Simulation summary

reaction MoO2(acac)2(g) + 2 O2(g) → Mo(s) + 10 CO(g) + 7 H2(g), acac: acetylacetonate by RPBE//rev-vdW-DF2 (remark: this method missed its lab check, putting depositions too far uphill) -> electronic energy change of the reaction, ΔE 5.48 eV, ΔG at 200 °C with each gas at 1 bar -6.06 eV, ΔG at 300 °C with each gas at 1 bar -8.05 eV, ΔG at 400 °C with each gas at 1 bar -10.05 eV
reaction RhF6(g) + 3 H2O(g) → Rh(s) + 3/2 O2(g) + 6 HF(g) by optB88-vdW//rev-vdW-DF2 (remark: this method missed its lab check, putting depositions too far uphill) -> electronic energy change of the reaction, ΔE 0.22 eV, ΔG at 200 °C with each gas at 1 bar -2.29 eV, ΔG at 300 °C with each gas at 1 bar -2.78 eV, ΔG at 400 °C with each gas at 1 bar -3.26 eV
the reaction Ta((CH3)3CN)(N(CH3)2)3(g) + 2 SiH3CH3(g) → TaSi2(s) + CH3C(CH2)CH3(g) + 1/3 CH3CHCH2(g) + 3 CH3NCH2(g) + HCN(g) + 13/2 H2(g) by rev-vdW-DF2 (remark: this method missed its lab check, putting depositions too far uphill) -> electronic energy change of the reaction, ΔE 6.73 eV, ΔG at 200 °C with each gas at 1 bar 0.01 eV, ΔG at 300 °C with each gas at 1 bar -1.15 eV, ΔG at 400 °C with each gas at 1 bar -2.33 eV
reaction Ir(acac)(CO)2(g) + 9/4 N2H4(g) → Ir(s) + 4 CO(g) + 2 H2(g) + 9/4 N2(g) + 3 CH4(g), acac: acetylacetonate by optB88-vdW//rev-vdW-DF2 (remark: this method missed its lab check, putting depositions too far uphill) -> electronic energy change of the reaction, ΔE 0.46 eV, ΔG at 200 °C with each gas at 1 bar -5.95 eV, ΔG at 300 °C with each gas at 1 bar -7.06 eV, ΔG at 400 °C with each gas at 1 bar -8.17 eV